Computed values

PbSb2O6-type O6Sb2Sr (space group P-31m), (10-11) surface, 14.0 Å thin film by LDA -> EA 5.11 eV
rhombohedral SSeW (space group R3m), sheet, layer number N = 1 by optB86b-vdW (remark: doubtful) -> EA 3.43 eV
orthorhombic IIn (space group Cmcm), (0 1 0) surface, 18.7 Å thin film by PBE+SOC -> EA 3.20 eV
InGaAsSb (space group R3m), (11-20) surface, 8.5 Å film by GGA-PBE -> EA 3.88 eV
M-O4TaY (space group C2/c), (0 1 0) surface, 11.1 Å thin film by GGA-PBE -> EA 3.39 eV
rhombohedral F4InNa (space group R-3m), (11-20) surface, 3.9 Å thin film by LDA -> EA 4.17 eV
MoSTe, sheet by HSE06@PBE (remark: doubtful) -> EA 4.46 eV
tetragonal HgK2O2 (space group I4/mmm), (1 0 0) surface, 3.9 Å thin film by GGA-PBEsol -> EA 0.89 eV
monoclinic ordered AlP0.75As0.25 (space group Cm), (0 1 0) surface, 3.9 Å thin film by GGA-PBE -> EA 3.77 eV
AlGaO3, (100) film, film thickness ~12 Å, plane indexed on the ordered lattice, Sc replacing the outermost Al atoms by revPBE -> EA 2.94 eV
orthorhombic Al3As5GaIn (space group Imm2), (1 0 0) surface, 8.1 Å thin film by PBEsol+D3(BJ) -> EA 4.10 eV
wurtzite CdTe (space group P63mc), (10-10) surface, 4.0 Å film by AM05 -> EA 3.47 eV; vs experiment: CdTe (zinc blende, F-43m): electron affinity = 4.28 eV (300 K)
Ga6Se3TeS2, sheet by PBE+D4 -> EA 3.58 eV
trigonal ordered Cd0.5Zn0.5Se (space group P3m1), (11-20) surface, 4.2 Å thin film by PBE0@PBE -> EA 3.10 eV
trigonal MoSSe (space group P3m1), sheet, 4L by SCAN (remark: doubtful) -> EA 6.01 eV
zinc blende BN, (1 1 0) surface, 12.8 Å thin film by HSE06@PBE -> EA 3.62 eV; vs experiment: BN (cubic, F-43m): electron affinity = -0.3 eV